Task: estimate the PBE0-D3(BJ) result for gaseous GeMe3(dmae) (dmae: 2-dimethylaminoethoxo).
Answer: dipole moment 1.65 D, HOMO energy -6.29 eV, calculated HOMO-LUMO gap 6.03 eV, zero-point energy 667.7 kJ/mol, standard entropy at 298 K 513 J/(mol K) and harmonic wavenumber of the strongest infrared band 2945 cm-1

Q: What does LDA give for AlN (wurtzite), B content 8.33% and Y content 8.33% of cation sites (stress-free, one quasi-random Al40B4Y4N48 cell)?
A: The longitudinal sound speed along c at open circuit is 9.97 km/s.

Task: estimate the PBE0-D3(BJ)/SMD//B3LYP-D4 result for the aqueous cleavage of the Si-O bond of SiF2-O in the ring SiF2O(SiH2O)3 (a cluster model of SiO2) by F⁻ (3 further explicit waters, etchant at 1 mol/L, associative path) (remark: this method missed its lab check).
Answer: Gibbs energy of the fourth transition state relative to the separated reactants (Si-O breaks, 25 °C) 29.3 kJ/mol and Gibbs energy of the product complex relative to the separated reactants (25 °C) -3.3 kJ/mol

Q: What does PBE0-D3(BJ)/SMD//B3LYP-D4 give for acidic B–O hydrolysis by H3O⁺(aq) in borosilicate glass modeled as the B(OH)F–OSi(OH)3 cluster (3 further explicit waters, etchant at 1 mol/L, associative path) (remark: this method missed its lab check; the change with temperature is unreliable; probably too high, as the hydronium must stay beside the bond)?
A: The log10 of the Eyring rate per bond in s⁻¹ (80 °C, 1 mol/L of etchant) is 2.7 and the log10 of the Eyring rate per bond in s⁻¹ (160 °C, 1 mol/L of etchant) is 2.5.

Task: estimate the RPBE ΔSCF on r2SCAN+rVV10 geometries result for a C atom (bonded to 2 H and C, and to 3 Mo of the surface) of intact adsorbed (2,4-dimethylpentadienyl)(ethylcyclopentadienyl)ruthenium on clean Mo(110) surface (coverage 0.89 per nm²) (remark: not checked against measurements; partly dissociated, with a bond stretched by over 18%).
Answer: core-level C 1s binding-energy shift (relative to C bonded to 2 H, C and Ru in gaseous Ru(EtCp)(dmpd), after adding the adsorbate-free surface's work function) -0.14 eV

Q: What does optB88-vdW//rev-vdW-DF2 give for the decomposition of surface-bound W(OH)F4 to surface-bound WF4 and OH on silicon-terminated tetragonal WSi2(112) (remark: the same calculation in rev-vdW-DF2 missed its lab check)?
A: The activation barrier from the adsorbed reactant is 0.23 eV.

Task: estimate the ωB97M-V/SMD//B3LYP-D4 with no outer waters result for the aqueous [Pd(OH)3(H2O)3]⁺ ion (octahedral, singlet).
Answer: lowest Wiberg bond order from Pd to hydroxide 0.62, highest Wiberg bond order from Pd to hydroxide 0.63 and Wiberg bond order from Pd to water 0.22

Task: estimate the HISS result for a Rh_Zr center in monoclinic zirconia (net spin 0 μB at charge -1 and 1 μB at charge -2) (remark: one charge is never the lowest (negative U); such barriers missed their lab check, and real ones can be far lower).
Answer: classical capture barrier from the configuration-coordinate curves (electron capture at charge -1) 0.02 eV and Marcus capture barrier (electron capture at charge -1) 0.01 eV

Q: What does HSE06 on r2SCAN+rVV10 geometries give for anatase TiO2 co-doped with 1 Be and 2 Sb on Ti sites per 8 formula units (lowest arrangement found, stress-free, space group P1) (remark: not checked against measurements)?
A: The calculated band gap is 3.84 eV.

Task: estimate the rev-vdW-DF2//r2SCAN+rVV10 result for the reaction HfCl4 → HfCl3* + Cl* on a-Al2O3 slab with 7.2 surface OH per nm² (1.11 nm² cell) (remark: r2SCAN+rVV10 missed its lab check on barriers; one patch of a glass that a learned potential made; other bonds change too; the slab has a lower form).
Answer: transition-state energy (relative to the separated reactants) -2.03 eV

Task: estimate the CCSD(T)//ωB97X-D3(BJ) result for the gas-phase dissociative electron attachment e⁻ + TiMe4 → TiMe3⁻ + CH3 (remark: not checked against measurements; a ground state's spin is unsure).
Answer: thermochemical threshold energy at 0 K 2.30 eV

Q: What does ωB97M-V//ωB97X-D3(BJ) give for the gas-phase dissociative ionization e⁻ + MoCp2Me2 → MoCpMe2⁺ + Cp + 2 e⁻ (remark: not checked against measurements; a ground state's spin is unsure)?
A: The thermochemical threshold energy at 0 K is 9.87 eV.

Task: estimate the G0W0@r2SCAN + r2SCAN relaxation energies result for a Sb_Ca center in fluorite calcium fluoride (remark: an unsure finite-size correction; the host's gap may be too narrow; not converged with the cell's size; not checked against measurements).
Answer: transition level above valence band (-2/-3) 9.28 eV

Q: What does r²SCAN give for an O atom (bonded to 2 In, 1 Ga and 1 Zn; 3.24 Å from the defect) at an O vacancy (charge 0; the missing O was bonded to 2 In and 2 Zn; nearest metals Zn at 1.5 Å, Zn at 1.9 Å, In at 1.9 Å, In at 2.4 Å and Ga at 3.5 Å) in a-InGaZnO4 (cooling rate 270 K/ps) (remark: such values missed their lab check; a learned potential made the glass; the sign means little, as η is near 1)?
A: The quadrupole coupling C_Q of ¹⁷O is -1.74 MHz and the field-gradient asymmetry η is 0.93.

Task: estimate the RPBE result for a 5-atom Ru cluster on bare RuO2(110) (unreacted with the surface) (remark: the same calculation in r2SCAN+rVV10 missed its lab check; the slab's magnetism may be an artefact).
Answer: energy of the heaped or upright form less the flat-lying form -1.09 eV

Task: estimate the PBEsol + Boltzmann transport with a constant mean free path result for PdBe12 (space group I4/mmm, No. 139) (r2SCAN structure) (remark: not checked against measurements).
Answer: transverse orbital magnetoresistance Δρ/ρ (averaged over three axes, with field times mean free path at 100 T nm) 1.4 %, transverse orbital magnetoresistance Δρ/ρ (averaged over three axes, with field times mean free path at 1000 T nm) 44 %, longitudinal orbital magnetoresistance Δρ/ρ (averaged over three axes, with field times mean free path at 100 T nm) 0.36 % and longitudinal orbital magnetoresistance Δρ/ρ (averaged over three axes, with field times mean free path at 1000 T nm) 8.6 %

Task: estimate the LAK result for interstitial F in a stack of orthorhombic Hf0.5Zr0.5O2 between TiN(111) electrodes with 5.6 more O per nm² (7.9 Å from the electrode's outer plane at interface 1, in the orthorhombic Hf0.5Zr0.5O2, 6.3×10¹³ per cm²) (remark: one site in one model; the oxide holds a little charge at the Fermi level).
Answer: charge state at the electrode's Fermi level -1 e

Q: What does r2SCAN+rVV10 give for hydroxylated monoclinic HfO2(001), with 7.6 bridging OH per nm², after replacing 7.6 OH per nm² by F (1.05 nm² cell)?
A: The mean Bader charge (added F bonded to 2 Hf) is -0.76 e and the mean F-Hf bond length (added F bonded to 2 Hf) is 2.119 Å.

Task: estimate the HSE06 on r2SCAN+rVV10 geometries result for La-doped wurtzite Al0.75Sc0.25N with La on 8.33% of cation sites ((0001) film at -3% biaxial strain, one quasi-random Al32Sc12La4N48 cell, lowest unconstrained path found for polarization reversal in 48 formula units) (remark: not checked against measurements).
Answer: switching barrier 53.4 meV per formula unit

Task: estimate the PBEsol on HSE06 geometries result for a Na_Ga center in wurtzite gallium nitride (space group P6_3mc, No. 186) (charge 0, spin 1, about Cs symmetry, nucleus: Ga with 4 N at 1.89 to 1.98 Å, 4.8 Å from the atom with the most spin, mean of 3 alike).
Answer: quadrupole coupling eQVzz/h of ⁶⁹Ga -17.1 MHz and net spin on the atom (in its Voronoi cell) 0.002 electrons

Q: What does ωB97M-V//r2SCAN+rVV10 give for HfI4 adsorbed on a-SiO2 slab with 4.1 surface OH per nm² (1.45 nm² cell) (remark: not checked against measurements; one patch of a glass that a learned potential made; the reference surface relaxed to a lower form; the slab has a lower form)?
A: The molecular adsorption energy (negative if bound) is -1.52 eV.

Task: estimate the one-shot HSE06 on r2SCAN+rVV10 orbitals and geometries result for the 12-cation-layer rutile (P42/mnm) TiO2(001) slab in vacuum (bare) (remark: not checked against measurements; the k-mesh can miss a band edge).
Answer: ionisation energy (mean of both faces) 6.89 eV

Task: estimate the HISS result for interstitial O near the interface of amorphous SiO2 on amorphous InGaZnO4 (6.2 Å into the amorphous InGaZnO4 from interface 2, bonded to 1 In + 1 O + 1 Zn at charge +2, bonded to 2 Ga + 1 In + 1 Zn at charge -2) (remark: one site in one model; a metastable level in HSE06; the defect moves or rebonds away from this site; the same calculation in HSE06 missed its lab check).
Answer: transition level above valence band of amorphous InGaZnO4 (+1/0) 1.57 eV

Task: estimate the CCSD(T)//ωB97X-D3(BJ) result for F⁻ production by DEA to gas-phase SF5Cl with SF4Cl as the neutral fragment (remark: not checked against measurements).
Answer: thermochemical threshold energy at 0 K 0.68 eV

Task: estimate the HSE06 + Boltzmann transport with a constant relaxation time result for ε-dititanium nitride (space group P4_2/mnm, No. 136) (r2SCAN structure) (remark: the same calculation in r2SCAN missed its lab check on Hall coefficients for a constant mean free path; so anisotropic that a polycrystal's value can lie far from the mean).
Answer: ordinary weak-field Hall coefficient at 295 K (negative if electron-like) (field along a) -2.79 ×10⁻¹⁰ m³/C, ordinary weak-field Hall coefficient at 295 K (negative if electron-like) (field along c) 15.3 ×10⁻¹⁰ m³/C and ordinary weak-field Hall coefficient at 295 K (negative if electron-like) (averaged over directions) 3.23 ×10⁻¹⁰ m³/C

Task: estimate the scalar-relativistic Hartree-Fock result for an isolated neutral As–Pb atom pair (lowest electronic state found, head-on collision, by centre-of-mass energy) (remark: not checked against measurements).
Answer: distance of closest approach (at 300 eV) 0.947 Å, distance of closest approach (at 1000 eV) 0.701 Å and distance of closest approach (at 3000 eV) 0.512 Å

Task: estimate the HSE result for an In_Si center in Si2CN4 (silicon carbodiimide nitride) (space group Aea2, No. 41).
Answer: distance from the In atom to its nearest neighbour, N (charge 0) 2.02 Å, displacement of the In atom from the lattice site (charge 0) 0.47 Å, distance from the In atom to its nearest neighbour, N (charge -1) 2.05 Å, displacement of the In atom from the lattice site (charge -1) 0.35 Å, distance from the In atom to its nearest neighbour, N (charge -3) 2.32 Å and displacement of the In atom from the lattice site (charge -3) 0.99 Å

Q: What does HSE06 (partly with r2SCAN force constants) + T-matrix and Boltzmann transport give for a Te_C center in 3C-silicon carbide (charge +2, no free-carrier scattering) (remark: the same calculation in r2SCAN missed its lab check on dopants that give free carriers; the defect's scattering is probably a little low; may not be converged in the phonon mesh; rough, as it's largely extrapolated to long waves)?
A: The lattice thermal conductivity at 300 K (1e21 defects/cm³) is 54.9 W/(m K).

Q: What does r2SCAN-D4//ωB97X-D3(BJ) give for the gas-phase ion-pair formation e⁻ + InCl2(NEtMe) → InCl(NEtMe)⁺ (rearranged) + Cl⁻ + e⁻ (remark: not checked against measurements)?
A: The thermochemical threshold energy at 0 K is 7.29 eV.

Task: estimate the HSE06 on r2SCAN geometries result for a Zn atom (bonded to 4 O; 3.37 Å from the defect) at interstitial H (charge -1; as a hydroxyl; nearest metals Zn at 2.4 Å, In at 2.6 Å, In at 2.8 Å, In at 2.9 Å and In at 3.1 Å) in amorphous InGaZnO_x (In/Ga/Zn molar ratio 5/1/6) (remark: such values missed their lab check; a learned potential made the glass; metals trap two of the electrons, and in HSE06 such forms are almost never as stable as charge +1; includes a lasting rearrangement of the glass).
Answer: quadrupole coupling C_Q of ⁶⁷Zn 22.1 MHz

Q: What does GGA-PBEsol give for the band of the umbrella of CH3 bonded to Si (one mode per cell) at the reacting site after the step SiH3CH3(g) → SiH2CH3* + H* (at an adatom and the nearest rest atom (bare Si and bare Si)) on clean Si(111)-2×2 with adatoms (1.5 nm² cell) (remark: the product may have lower forms)?
A: The harmonic wavenumber is 1205 cm-1.

Task: estimate the LAK on r2SCAN geometries result for an O atom (neighbours Ga at 1.86 Å (which has 3 O), In at 2.10 Å (5 O), In at 2.16 Å (5 O); 3.18 Å from the defect) at an O vacancy holding one H (charge 0; as H on metal; the missing O was bonded to 2 In and 1 Ga; nearest metals In at 1.9 Å, In at 2.0 Å, Ga at 2.7 Å, In at 3.4 Å and In at 3.6 Å) in amorphous indium-gallium oxide (2:1 In:Ga) (remark: a learned potential made the glass; it may ionize in a larger cell; this form is never the stable one in HSE06).
Answer: net s spin on the atom (in its PAW sphere) 0.005 electrons and net p spin on the atom (in its PAW sphere) 0.067 electrons